Crystal	Space group	Case	Method	Remark	Result
monoclinic hafnium oxide	P2<sub>1</sub>/c	Ta-on-Hf substitution adjacent to an In-on-Hf substitution, charge -1, spin 1/2, about C1 symmetry, nucleus: O with 3 Hf at 2.12 to 2.27 Å and 1 Ta at 2.18 Å, 2.18 Å from the atom with the most spin	r²SCAN on HSE06 geometries	in a test radical the isotropic part was over 25% off the all-electron value	isotropic hyperfine parameter a for ¹⁷O -2.37 MHz; ¹⁷O dipolar hyperfine coupling T (A∥ = a<sub>iso</sub> + 2T) -3.12 MHz
alpha-alumina	R-3c	N-on-O substitution adjacent to a Hf-on-Al substitution, charge +1, spin 1/2, about C1 symmetry, nucleus: O with 4 Al at 1.86 to 1.98 Å, 2.66 Å from the atom with the most spin	PBEsol on HSE06 geometries	-	isotropic hyperfine parameter a for ¹⁷O -2.49 MHz; ¹⁷O dipolar hyperfine coupling T (A∥ = a<sub>iso</sub> + 2T) -5.43 MHz; C<sub>Q</sub>(¹⁷O) 2.14 MHz; Voronoi spin population of the atom 0.031 electrons
monoclinic ZrO2	P21/c	Co on Zr's site, charge 0, spin 5/2, about C1 symmetry, nucleus: O with 2 Zr at 2.02 to 2.03 Å and 1 Co at 2.06 Å, 2.06 Å from the atom with the most spin	r²SCAN on HSE06 geometries	in a test radical the isotropic part was over 25% off the all-electron value	isotropic hyperfine parameter a for ¹⁷O -11.7 MHz; ¹⁷O dipolar hyperfine coupling T (A∥ = a<sub>iso</sub> + 2T) -4.49 MHz